A surface Zr atom (bonded to 6 O, and to Cl of the adsorbate; 0.8 Å below the adsorbate-free surface's top heavy atom; one of 2 alike) beside reacted SiMe3Cl (split into C3H9Si (on O) and Cl (on Zr)) on bare monoclinic ZrO2(-111) (coverage 0.75 per nm²) was studied in PBEsol ΔSCF on r2SCAN+rVV10 geometries (remark: its lab check passed, but had no case like this; its calibration, in a metal, may not carry over; other products may be lower; less sure for a transition metal in a compound), where its core-level Zr 3d5/2 binding energy (from the vacuum level of the adsorbate-free surface, calibrated to one measured line) equals 186.38 eV.

A Zr atom (bonded to 4 Cl, and to O of the surface) of intact adsorbed ZrCl4 on dried a-SiO<sub>2</sub> with strained, exposed Si atoms and 1.4 free OH groups per nm² (surface concentration Γ = 0.69 nm⁻²) was studied in HSE06 ΔSCF on r2SCAN+rVV10 geometries (remark: its lab check passed, but had no case like this; one small patch, and a learned potential made the glass; the surface is metastable, as it has a lower form; its calibration, in a metal, may not carry over; at best metastable, as a reacted form is lower; less sure for a transition metal in a compound), where its core-level Zr 3d5/2 binding energy (from the vacuum level of the adsorbate-free surface, calibrated to one measured line) equals 188.31 eV.